DFT results

NaCl-type PrP, (1 0 0) surface by r²SCAN+rVV10 => surface energy 0.88 J m-2
Sr₃WO₆ (Cc), (1 0 0) surface by r2SCAN meta-GGA => surface energy 1.00 J m-2
NaPd₃B (P6/mmm), (101̄1) surface by r2SCAN meta-GGA => surface energy 1.30 J m-2
HgCrO₄ (Cmcm), (0 2 1) surface, without spin polarization by r2SCAN meta-GGA => surface energy 0.30 J m-2
chalcopyrite CdSnAs₂, (2 1 1) surface by r2SCAN meta-GGA => surface energy 0.60 J m-2
YWN₂ (Pnma), (1 0 1) surface by r2SCAN meta-GGA => surface energy 2.07 J m-2
ScAl₂₆P₂₇ (F4̄3m), (1 1 0) surface by r2SCAN meta-GGA => surface energy 1.01 J m-2
Cs₃Bi₇Se₁₂ (Cm), (1 0 0) surface by r2SCAN meta-GGA => surface energy 0.27 J m-2
Mg₄Ag₃Sn (Im3̄m), (1 1 0) surface by r2SCAN meta-GGA => surface energy 0.68 J m-2
RuGa2 (Fddd), (131) surface by r2SCAN meta-GGA => surface energy 1.68 J m-2
ScTi2Co3 (P4/mmm), (110) surface by r2SCAN meta-GGA => surface energy 2.15 J m-2
ZrVTc₂ (Fm3̄m), (1 0 0) surface by r2SCAN meta-GGA => surface energy 2.68 J m-2
CaCu5-type LaNi₅, (213̄1) surface by r2SCAN meta-GGA => surface energy 1.88 J m-2
TlSb₁₅Br₄₈ (Cm), (0 1 0) surface by r²SCAN+rVV10 => surface energy 0.20 J m-2
HfNb₅C₄ (C2/m), (0 0 1) surface by r2SCAN meta-GGA => surface energy 2.75 J m-2
Ti₂AgBe₂ (P4/mbm), (1 1 0) surface by r2SCAN meta-GGA => surface energy 2.39 J m-2
Ag₈Hg₃Sn₄NbSe₁₆ (P1), (1 0 0) surface by r²SCAN+rVV10 => surface energy 0.25 J m-2
Sc4PtGe3 (Pmm2), (111) surface by r2SCAN meta-GGA => surface energy 1.10 J m-2
CsLaCdS3 (Cmcm), (041) surface by r2SCAN meta-GGA (remark: perhaps lowered by a distortion) => surface energy 0.41 J m-2
Co₅Al₆ (Immm), (1 0 0) surface by r2SCAN meta-GGA => surface energy 2.18 J m-2
Mg₂HgCdSe₄ (I4̄2m), (0 0 1) surface by r²SCAN+rVV10 => surface energy 0.46 J m-2
Ta₄Ni₂C (Fd3̄m), (3 3 1) surface, without spin polarization by r2SCAN meta-GGA => surface energy 3.17 J m-2
CaBiO₃ (P2₁/c), (1 1 1̄) surface by r²SCAN+rVV10 => surface energy 1.01 J m-2
HgGa₄Sb₄Te (R3m), (112̄3) surface by r²SCAN+rVV10 => surface energy 0.64 J m-2
Sc₂AlSi₂ (P4/mbm), (2 1 0) surface by r2SCAN meta-GGA => surface energy 1.43 J m-2
TbNi3Cu2 (P6/mmm), (11-20) surface, no spin by r2SCAN meta-GGA => surface energy 1.91 J m-2
Ba₁₅Cu₃₂SnO₃₂ (I4̄m2), (1 0 3) surface by r2SCAN meta-GGA => surface energy 0.69 J m-2
Ca2ZnWO6 (P21/c), (11-3) surface by r2SCAN meta-GGA => surface energy 1.06 J m-2
La₉Ni₅O₁₉ (Fmm2), (0 1 0) surface by r2SCAN meta-GGA => surface energy 1.14 J m-2
Zr₂Cu (C2/m), (1 0 0) surface by r2SCAN meta-GGA => surface energy 1.90 J m-2
Co14Au (P42/mnm), (101) surface by r2SCAN meta-GGA => surface energy 1.95 J m-2
C2H6N4S2 (C2/c), (11-1) surface by r²SCAN+rVV10 => surface energy 0.22 J m-2